PET-OMat-S (machine-learned potential) run on Mn2STe [No. 166], -2.4% [0001] uniaxial strain finished: atomic volume = 19 Å^3/atom